| compound | space group | system | theory | calculated widest DOS gap near the Fermi level EF [eV] | calculated gap between the highest occupied and lowest unoccupied levels [eV] | total magnetic moment per cell [Bohr magnetons] | maximum local spin moment [Bohr magnetons] |
|---|---|---|---|---|---|---|---|
| ordered Mg0.5Zn0.5GeO3 | R3, No. 146 | substitutional Ag on the Zn site (AgZn), site fraction 1/4 | PBE0+D3(BJ) | 2.985 | 0.000 | 1 | 0.449 |